InGaZnO$_4$ in the amorphous state, Zn atom (with a share of the trapped electrons; neighbours O at 2.01 and 2.12 Å; nearest metal Zn at 2.44 Å; 1.78 Å from the defect) at an O vacancy (charge 0; the missing O was bonded to 1 Ga and 2 Zn; nearest metals Zn at 1.8 Å, Zn at 2.4 Å, Ga at 3.5 Å, Zn at 3.6 Å and Zn at 3.6 Å) / DFT-r2SCAN (remark: not checked against measurements; a learned potential made the glass; it may ionize in a larger cell; includes a lasting rearrangement of the glass; with the core hole its sign may differ) / initial-state Zn 1s binding-energy shift (relative to its element's mean in the defect-free film): 0.61 eV / initial-state Zn 1s binding-energy shift (relative to the same atom without the defect): 0.50 eV
am-SiO$_2$ with a surface OH concentration of 4.1 per nm², Hf atom (in a molecule with no bond to the surface; bonded to 3 N and 5 C) of intact adsorbed HfCp(NMe2)3, coverage 0.69 per nm² / PBEsol ΔSCF on r²SCAN+rVV10 geometries (remark: its lab check passed, but had no case like this; one small patch, and a learned potential made the glass; the surface is metastable, as it has a lower form; its calibration, in a metal, may not carry over; at best metastable, as a reacted form is lower; less sure for a transition metal in a compound) / core-level Hf 4f7/2 binding energy (from the vacuum level of the adsorbate-free surface, calibrated to one measured line): 21.03 eV